Calculations on the etch step (*Si)SiF3 + HF(g) → *SiH + SiF4(g) (HF breaking the last Si-Si back bond; once the site has reacted with 2 HF) on Si0.5Ge0.5(100)-(2×1), with one H on each dimer atom (at the Si that starts bonded to F at 1.58, F at 1.59, F at 1.59 and Si at 2.33 Å, whose 2.33 Å bond breaks, 1.22 nm² cell) with r2SCAN+rVV10 (remark: may include the relief of strain in an etched pit; one random arrangement of the alloy) yield a ZPVE term in ΔE_r (sep. reactants → sep. products) of 0.02 eV.
Calculations on RuO4 adsorbed on a full inhibitor layer of 1,2,4-triazole (bound by triazole + OH* → C2H2N3* + H2O; 3.4 per nm²), less one molecule per cell, on amorphous SiO2 with 4.1 OH per nm² (1.45 nm² cell) with transition-state theory on rev-vdW-DF2//r2SCAN+rVV10 (remark: not checked against measurements; one patch of a glass that a learned potential made; the slab has a lower form; with estimated vibrations) yield an Arrhenius activation energy of molecular desorption at 250 °C of 0.28 eV, a log10 of the rate constant for non-dissociative desorption in s⁻¹ at 150 °C of 12.0, a log10 of the rate constant for non-dissociative desorption in s⁻¹ at 250 °C of 12.7 and a log10 of the rate constant for non-dissociative desorption in s⁻¹ at 350 °C of 13.1.
Calculations on the reaction CCOH* → CCO* + H* on Ru(10-15) with r2SCAN+rVV10//rev-vdW-DF2 (remark: the same calculation in rev-vdW-DF2 missed its lab check) yield an activation energy from the adsorbed reactant of 1.18 eV.
With PBEsol, we obtain for O-deficient t-Hf0.5Zr0.5O2 (P42/nmc) with 1.56% of O sites vacant and uncompensated (fully relaxed Hf16Zr16O63 supercell, one special quasi-random structure) (remark: not checked against measurements) a one third of the trace of the optical dielectric tensor of 5.60.
With HSE06 on r2SCAN geometries, we obtain for an O atom (bonded to 3 Ga and 1 Zn; to 2 Ga and 1 Zn without the defect; 2.48 Å from the defect) at interstitial H (charge -1; as H on metal; nearest metals Ga at 1.7 Å, In at 2.0 Å, In at 2.7 Å, Ga at 3.1 Å and Ga at 3.1 Å) in amorphous InGaZnO4 quenched at 270 K/ps (remark: such values missed their lab check; a learned potential made the glass; usually not the lowest form at this charge; the sign means little, as η is near 1) a ¹⁷O NMR quadrupolar coupling parameter C_Q of 3.74 MHz.
With transition-state theory on rev-vdW-DF2//r2SCAN+rVV10, we obtain for the reaction HfCp(NMe2)3 → C11H22HfN3* + H* (by C-H scission; HfCp(NMe2)3 = (cyclopentadienyl)tris(dimethylamido)hafnium) at a full inhibitor layer of methanesulfonic acid (bound by MeSO3H → CH3SO3* + ½ H2; 6.1 per nm²) on bare W(110) (1.48 nm² cell, gas at 10 Pa) (remark: not checked against measurements; a product has no bond to the surface, and might desorb; an inhibitor lifts off the surface, over an unknown barrier; an unconfirmed saddle; includes a rearrangement of the surface; the inhibitors move aside, over an unknown barrier; with estimated vibrations) a log k_b (base 10, backward reaction, s⁻¹) at 250 °C of 5.3.
With r2SCAN+rVV10, we obtain for HCl-adsorbed bixbyite Y2O3(111) (3.1 HCl/nm², initially bare) (1.94 nm² slab cell) (remark: a rebuilt layer, which a real surface needn't reach) an E_vac(modified) − E_vac(unmodified), each relative to the potential deep in the slab of 0.21 eV.
With r2SCAN+rVV10, we obtain for I41/amd TiO2 (anatase) as a freestanding (001) slab 6 cation layers thick (2×2 slab, coverage of 3 NH3 per 57 Å² on each face) (remark: not checked against measurements) a surface stress along the 7.55 Å cell edge (tensile positive) of 0.55 N/m, a surface stress σ_s perpendicular to the 7.55 Å cell vector (negative if compressive) of 0.45 N/m and a magnitude of the surface shear stress along the 7.55 Å cell edge of 0.20 N/m.
With HISS, we obtain for STHs (O-O peroxide defect, q = +2) in a-In-Zn-O (In/Zn = 1/5) (average over sites at the VBM) (remark: a learned potential made the glass; not checked against measurements, and a related check on crystals missed) a (0/+2) CTL below the CBM of 1.85 eV and a (0/+2) CTL above the VBM of 1.08 eV.
With B2GP-PLYP-D3(BJ)//ωB97X-D3(BJ), we obtain for the gas-phase dissociative ionization e⁻ + FeCpCl → FeCl + Cp⁺ + 2 e⁻ (remark: not checked against measurements; a ground state's spin is unsure) a thermochemical threshold E_th(0 K) of 11.96 eV.
With optB88-vdW//rev-vdW-DF2, we obtain for the reaction Ti(N(CH3)2)2Cl* → Ti(N(CH3)2)2* + Cl* on Al-terminated γ-TiAl(110) (remark: the same calculation in rev-vdW-DF2 missed its lab check) an activation energy from the adsorbed reactant of 0.52 eV.
Calculations on the reaction C=C + H2O → C(OH)-CH of one molecule with one C=C bond in hydrogenated amorphous carbon (a-C:H, 36 at.% H, C96H54 cell) (at one 1.37 Å bond picked for a low product, with the attacked C bonded to 1 H and 2 C, and the double bond's other C to 3 C at angles of 108° and 127° to the bond) with rev-vdW-DF2 on r2SCAN+rVV10 geometries (remark: not checked against measurements; the glass is a bond-switching model) yield an energy of the pre-reaction complex relative to the gas-phase molecule and the bare glass of -0.36 eV.
With PBEsol, we obtain for anti-site disordering in MoSi2 (molybdenum disilicide) in I4/mmm (degree of long-range order η = 0.90, 1 for perfect order, 0 for a random alloy) a shortest Mo–Mo distance of 2.44 Å, a d_min(Mo–Si) of 2.37 Å and a shortest Si–Si distance of 2.34 Å.
Calculations on the gas-phase ion-pair formation e⁻ + Mo(NMe2) → Mo⁺ + NMe2⁻ + e⁻ with PBE0-D3(BJ)//ωB97X-D3(BJ) (remark: not checked against measurements) yield a thermochemical threshold E_th(0 K) of 8.91 eV.
With harmonic transition-state theory on optB88-vdW//rev-vdW-DF2, we obtain for the dissociation of Ta(NH2)I2* into Ta(NH2)I* and I* on N-terminated ε-TaN(10-11) (remark: the same calculation in rev-vdW-DF2 missed its lab check on barriers) a log₁₀ of the forward rate constant k_f (s⁻¹) at 200 °C of 10.3, a log₁₀ of the forward rate constant k_f (s⁻¹) at 300 °C of 10.6, a log₁₀ of the forward rate constant k_f (s⁻¹) at 400 °C of 10.8 and a log10 of the reverse rate coefficient in s⁻¹ per surface site at 300 °C, for unit coverages of the reacting species of 6.5.
With LC-ωPBE-D3(BJ)/SMD//B3LYP-D4, we obtain for the aqueous cleavage of the Si-O bond of Si(CH3)3-OSi(OH)3 (a cluster model of a silylated oxide or low-k film) by acetic acid (3 added explicit waters, c(etchant) = 1 mol/L, along the associative path) (remark: this method missed its lab check) a ΔG_RC relative to isolated reactants (T = 25 °C) of 14.5 kJ mol⁻¹, a Gibbs energy change at 25 °C on going from the separated reactants to transition state 1 (Si-O formation accompanied by 2 H transfers) of 122.2 kJ mol⁻¹, a Gibbs free energy change for forming the intermediate adduct from the separated reactants at 25 °C of 116.1 kJ mol⁻¹, a ΔG_TS2 (Si-O breaking + H transfer, T = 25 °C, relative to the free reactants) of 117.6 kJ mol⁻¹ and a free energy of the product complex with respect to the isolated reactants at 25 °C of 43.3 kJ mol⁻¹.
With RPBE, we obtain for Mo(110) with a top layer of composition Mo0.75Cu0.25 (remark: the added element's arrangement is assumed) an electron work function of 4.25 eV.
Calculations on the reaction BuPO3H2 → O2P(OH)Bu* + H* (by O-H scission, opening one of the surface's Si-Si bonds; BuPO3H2 = butylphosphonic acid) on Si(100) (2×1) reconstructed surface with every dimer atom capped by one H (in-plane cell area 1.18 nm²) with r2SCAN+rVV10 yield a H–Si separation at the saddle point for the bond that forms of 2.46 Å, an O–Si separation at the saddle point for the bond that forms of 1.77 Å, an O–H separation at the saddle point for the bond that breaks of 0.99 Å, an interatomic Si–Si distance at the TS for a bond that breaks of 2.98 Å and a TS imaginary frequency (lower bound) of 54 cm^-1.
With LC-ωPBE-D3(BJ)/SMD//B3LYP-D4, we obtain for the Si(NH2)(NHSiH3)3 + H2O2 reaction yielding NH3 + Si(OOH)(NHSiH3)3 in water (in pure water, 1 M undissociated molecules, continuum solvation only) (remark: checked against only a few measurements) a free energy of reaction ΔG_r (T = 25 °C) of -28.0 kJ mol⁻¹.
Calculations on a freestanding (011)-oriented Hf0.5Zr0.5O2 thin film 4 cation layers thick, cut from the ferroelectric orthorhombic Pca2_1 phase (clean slab, c as the polar axis, Hf layers alternating with Zr layers) with r2SCAN+rVV10 (remark: the same calculation in HSE06 missed its lab check; it may have no barrier to the lower form; only metastable; the k-mesh can miss a band edge) yield an E_vac − E_VBM(bulk) at the positive polar surface of 6.26 eV and an ionization energy from the bulk VBM at the negative polar surface of 6.76 eV.
With HSE06 on r2SCAN geometries, we obtain for a Ga atom (bonded to 4 O at 1.79 to 1.93 Å) in amorphous In-Ga-Zn oxide (In:Ga:Zn = 1:3:2) (defect-free, quenched sample 2) (remark: such values missed their lab check; a learned potential made the glass) a ⁷¹Ga NMR quadrupolar coupling parameter C_Q of -23.2 MHz.
With optB88-vdW//rev-vdW-DF2, we obtain for the reaction CoH(PF3)4(g) + 1/3 Si3H8(g) → CoSi(s) + 4 PF3(g) + 11/6 H2(g) (remark: this method missed its lab check, putting depositions too far uphill) a reaction energy (electronic) of 0.82 eV, a free energy change of the reaction at 200 °C, 1 bar of each gas of -2.56 eV, a free energy change of the reaction at 300 °C, 1 bar of each gas of -3.19 eV and a free energy change of the reaction at 400 °C, 1 bar of each gas of -3.82 eV.
Calculations on a single Cu adatom at an A-type step on Cu(111) with 50% Mg in the edge row, at every other site with transition-state theory on RPBE with r2SCAN+rVV10's prefactor (remark: the same calculation in r2SCAN+rVV10 missed its lab check on barriers; the adatom is metastable, as it's lower once it enters or rearranges the surface; the added element's arrangement is assumed) yield a terrace site-to-site jump frequency per path at 25 °C of 7.1e+10 s⁻¹.
With ωB97M-V//ωB97X-D3(BJ), we obtain for the gas-phase dissociative electron attachment e⁻ + AlF3(PMe3) → AlF2(PMe3) + F⁻ (remark: not checked against measurements) a thermochemical threshold E_th(0 K) of 3.81 eV.
With r2SCAN+rVV10, we obtain for the reaction O(surface) + 2 HCl(g) → 2 Cl(surface) + H2O(g) on rearranged configuration of clean monoclinic HfO2(001) after Cl-for-O substitution (5.7 O nm⁻², 2 Cl per O) (1.05 nm² slab cell) (remark: not checked against measurements; a rebuilt layer, which a real surface needn't reach) a mean energy of reaction for building up this coverage from zero of -1.39 eV and a mean ΔE_rxn from 2.8 nm⁻² up to this coverage of -0.79 eV.
Calculations on the etch step (*N)3Si(NH2) + H2O(g) → (*N)3Si(OH) + NH3(g) (H2O replacing NH2) on amorphous Si3N4 substrate covered with NH2 at 4.3 per nm² and NH at 4.3 per nm² (initial coordination shell of the reacting Si: 4 N at 1.73, 1.73, 1.79 and 1.79 Å, scissile bond 1.73 Å, supercell area 1.16 nm²) with RPBE//r2SCAN+rVV10 (remark: r2SCAN+rVV10 missed its lab check on barriers; its edge-sharing tetrahedra may be unusually reactive; one patch of a glass that a learned potential made; one site of one small amorphous model; the surface is metastable, as it has a lower form) yield an energy barrier from the adsorbed reactants to the transition state of 1.42 eV, a ΔE_TS vs. isolated reactants of 1.13 eV and a reverse barrier from the adsorbed products of 1.69 eV.
Calculations on a superlattice built from repeated rutile TiO2/ZrO2 (110) bilayers (3 and 1 cation planes in turn, stress-free, space group P1, the ideal rutile cell's axes a ≤ b) with LDA (remark: not checked against measurements; the rutile cell can't hold a distortion that may lower it; functionals give different space groups) yield an a-axis lattice constant of 4.623 Å, a b lattice parameter of 4.624 Å, a length of lattice vector c of 3.017 Å, a unit-cell volume per formula unit (V/Z) of 32.24 Å3 and a maximum angular distortion of the unit cell from 90° of 0.8 deg.
With RPBE//r2SCAN+rVV10, we obtain for the etch reaction AlF3(s) + 2 HI(g) → AlFI2(g) + 2 HF(g) of bulk crystalline AlF3 in R-3c (remark: only r2SCAN+rVV10 has a lab check's verdict) a total reaction energy per atom removed of 2.37 eV.
Calculations on anatase TiO2:Sc,Cl (1 Sc replacing Ti, 1 Cl replacing O, 8-formula-unit cell) (lowest-energy configuration found, zero stress, space group Cm, ideal anatase axes with a ≤ b) with LDA (remark: the same calculation in PBEsol on the r2SCAN+rVV10 structure missed its lab check; functionals give different space groups) yield an ion-clamped dielectric constant in the a direction of 6.46, a high-frequency relative permittivity ε_∞ in the b direction of 6.32 and a clamped-ion dielectric constant in the c direction of 6.08.
Calculations on the process e⁻ + Ti(NH2)4 → Ti(NH2)3 + NH2⁻ (dissociative attachment, gas phase) with r2SCAN-D4//ωB97X-D3(BJ) (remark: not checked against measurements) yield a thermochemical threshold E_th(0 K) of 3.12 eV.
Calculations on the 8-formula-unit SrTiO3 perovskite supercell with 4 Ca substituted for Sr ((111) layer, ε_biaxial = 0%, one quasi-random configuration, SG P1, pseudocubic setting with a ≤ b ≤ c) with LDA (remark: the same calculation in r2SCAN+rVV10 missed its lab check; the perovskite cell's tilts and polarity may come from its cation order; the cell is polar, so this may be a frozen ferroelectric's response; r2SCAN+rVV10 missed a lab check of how strain shifts anatase's soft mode; omits the quantum motion that keeps real SrTiO3 non-polar) yield a frequency of the soft mode polarized along a of 105 cm^-1, a frequency of the soft mode polarized along b of 29 cm^-1, a soft-mode frequency ω_s in the c direction of 63 cm^-1, a ratio of the soft-mode dielectric strength to the ionic permittivity along a of 0.30, a fraction of the b-axis ionic permittivity due to the soft mode of 0.88 and a soft-mode share of the c-axis lattice permittivity of 0.13.
Calculations on the gas-phase dissociation W(CO)4(NCMe)⁺ → W(CO)4⁺ + MeCN (NCMe: acetonitrile) with ωB97M-V//ωB97X-D3(BJ) (remark: not checked against measurements; far from the other functionals) yield a fragmentation energy at 0 K of 2.57 eV.